Calculations on the Ge2Sc2Se2Te3(010) surface [Cm, monoclinic] (5.7 Å thick film) with DFT (PBEsol) yield an average nearest-neighbour interatomic distance of 2.658 Å, a distance between the top and bottom atomic planes of the slab of 3.633 Å and a separation of the closest pair of atoms of 2.531 Å. Calculations on the (11-20) surface of VCoNiSi3 [R3m] (3.8 Å film) with DFT (PBEsol) yield an average nearest-neighbour interatomic distance of 2.243 Å, a distance between the top and bottom atomic planes of the slab of 1.957 Å and a separation of the closest pair of atoms of 2.200 Å. Calculations on the (100) surface of LaCuOS (lanthanum copper oxysulfide) [P4/nmm, tetragonal] (7.9 Å thick film) with r2SCAN meta-GGA yield an average nearest-neighbour interatomic distance of 2.266 Å, a distance between the top and bottom atomic planes of the slab of 6.147 Å and a separation of the closest pair of atoms of 2.241 Å. Calculations on a freestanding sheet of CoSBr [Pmmn, orthorhombic] (layer count 1) with rVV10 yield an average nearest-neighbour interatomic distance of 2.318 Å, a distance between the outermost atomic planes of 5.492 Å, a cell length a of 3.425 Å and a b of 4.453 Å.